First-principles data

| Compound | Symmetry | Case | Functional | Remark | Result |
|---|---|---|---|---|---|
| W2SeTe3 | - | neutral W vacancy (next to 2 Se, 4 Te and 2 W) in a sheet, 36-atom cell | N12 | - | N(E) within ~0.4 eV of E_F 0.291 states/eV per atom |
| IrIn3 | P42/mnm | - | vdW-DF-C09 | - | N(E) within ~0.4 eV of E_F 0.327 states/eV per atom |
| AuVNb2 | P4/mmm | - | WC | - | N(E) within ~0.4 eV of E_F 0.962 states/eV per atom |
| rhombohedral molybdenum diboride | - | hafnium substituting for molybdenum (Hf_Mo), substituted fraction x = 1/8 | HISS | - | N(E) within ~0.4 eV of E_F 0.198 states/eV per atom |
| CrRu2Sn | Fm-3m | - | HSE06 | not the ground state | N(E) within ~0.4 eV of E_F 0.210 states/eV per atom; electron spin polarization in an energy window around E_F 70.12 %; maximum local spin moment 2.857 Bohr magnetons |
| Fe6GeSi | P4/mmm | manganese substituting for iron (Mn_Fe) (next to 8 Fe and 4 Ge), substituted fraction x = 1/24 | r²SCAN | - | N(E) within ~0.4 eV of E_F 0.483 states/eV per atom; electron spin polarization in an energy window around E_F -1.94 %; total spin magnetic moment of the cell 60.93 Bohr magnetons; maximum local spin moment 3.095 Bohr magnetons |
| Nb8Pd | I4/mmm | - | r²SCAN-L | - | N(E) within ~0.4 eV of E_F 0.945 states/eV per atom |
| Mo2WO8 | - | two-dimensional (2D) nanosheet | optPBE-vdW | - | N(E) within ~0.4 eV of E_F 0.283 states/eV per atom |
| AgPt2 | P3 | neutral antisite platinum on the silver sublattice (Pt_Ag) (next to 3 Ag and 9 Pt), 36-atom host supercell | MGGAC | - | N(E) within ~0.4 eV of E_F 0.783 states/eV per atom |
| RuMgLi2O4 | P2/m | neutral oxygen vacancy defect (Vac_O) (next to 3 Li, 1 Mg and 2 Ru), 32-atom host supercell | GGA-PBEsol | - | N(E) within ~0.4 eV of E_F 0.301 states/eV per atom; electron spin polarization in an energy window around E_F -53.17 %; total spin magnetic moment of the cell 7.981 Bohr magnetons; maximum local spin moment 1.250 Bohr magnetons |
| Ca6La3AlGa2N3 | C2/m | - | SG4 | - | N(E) within ~0.4 eV of E_F 0.804 states/eV per atom |
| Al2Co2RhIrTi2 | P-4m2 | iron substituting for cobalt (Fe_Co) (site 1 of 2), substituted fraction x = 1/8 | HSE06 | - | N(E) within ~0.4 eV of E_F 0.213 states/eV per atom; electron spin polarization in an energy window around E_F 97.85 %; total spin magnetic moment of the cell 7 Bohr magnetons; maximum local spin moment 1.607 Bohr magnetons |
| C15 Cr2Ti | - | vanadium substituting for titanium, substituted fraction x = 1/8 | HISS | - | N(E) within ~0.4 eV of E_F 0.343 states/eV per atom |
| Ga2Cu3Sc | P63/mmc | neutral native gallium interstitial (Ga_i), 36-atom host supercell | r²SCAN+SOC | - | N(E) within ~0.4 eV of E_F 0.311 states/eV per atom |
| Sr2CuO3 | Immm | C substituting for O (next to 2 Cu), 16.7% C | BEEF-vdW | - | N(E) within ~0.4 eV of E_F 0.333 states/eV per atom |
| CuHf2As4 | P-4m2 | neutral antisite arsenic on the copper sublattice (As_Cu), 28-atom host supercell | rev-vdW-DF2 | - | N(E) within ~0.4 eV of E_F 0.341 states/eV per atom |
| MoNbW6Ta2 | Amm2 | - | r²SCAN+SOC | - | N(E) within ~0.4 eV of E_F 0.455 states/eV per atom |
| Pd4Rh | R-3m | neutral palladium vacancy defect (Vac_Pd) (next to 9 Pd and 3 Rh), 35-atom host supercell | r²SCAN | - | N(E) within ~0.4 eV of E_F 1.589 states/eV per atom |
| ScGe2 | C2/c | - | HISS | - | N(E) within ~0.4 eV of E_F 0.299 states/eV per atom |
| CuCaSb | P63/mmc | - | HSE06 | doubtful: the average over energy may be far from the value at the Fermi level itself, and can even change the other way | N(E) within ~0.4 eV of E_F 0.079 states/eV per atom |
| MoWSiGe3 | Amm2 | - | HSE06 | - | N(E) within ~0.4 eV of E_F 0.108 states/eV per atom |
| Al2Ca6O | C2/m | neutral aluminum vacancy defect (Vac_Al), 36-atom host supercell | r²SCAN | - | N(E) within ~0.4 eV of E_F 0.630 states/eV per atom |
| La3Pd5Si | C2/m | - | rVV10 | - | N(E) within ~0.4 eV of E_F 0.532 states/eV per atom |
| Sr2Cu4Ga3Sn | P-4m2 | neutral Ga vacancy (4-fold site), 30-atom cell | HSE06 | - | N(E) within ~0.4 eV of E_F 0.377 states/eV per atom |